Calculated properties

[r2SCAN+rVV10] monoclinic InKCsCl₃ (C2/m): Cs-site V_zz = 8.85 ×10²¹ V/m², Cs quadrupolar asymmetry parameter η_Q = 0.85, magnitude of e²qQ/h at the Cs site = 0.734 MHz, highest pure quadrupole resonance frequency of cesium = 0.145 MHz, K-site V_zz = 1.14 ×10²¹ V/m², K quadrupolar asymmetry parameter η_Q = 0.57
[DFT-r2SCAN] monoclinic LiPuH₂F₆ (P2₁/c): saturation magnetization = 0.50 T
[DFT-r2SCAN] orthorhombic Ga₃AuSr (Cmcm): ⟨V_Bader⟩(Sr) = 19.0 Å^3, ⟨V_Bader⟩(Au) = 27.8 Å^3, ⟨V_Bader⟩(Ga) = 19.5 Å^3
[r2SCAN+rVV10] Ba2Mg3Bi4 (Cmce): calculated band gap E_g = 0.0 eV
[r2SCAN+U] FeSe3O9 (Cc): hull distance = 125 meV atom⁻¹, ρ = 3.69 g/cc
[DFT-r2SCAN] trigonal ThCeN₃H (P3m1): in-plane (ab) hole effective mass = 1.1 m₀, hole eff. mass (c direction) = 8.6 m₀
[DFT-r2SCAN] monoclinic Zn₄Ru₂La₃ (C2/m): shear modulus G = 19.4 GPa, E = 52.9 GPa, Poisson's ratio = 0.36, ρ = 7.35 g/cc, B = 61.5 GPa, A_U = 0.75
[DFT-r2SCAN] orthorhombic SnZnCa (Pnma): ε_1 at 633 nm = 14, imaginary part of the dielectric constant at a wavelength of 633 nm = 26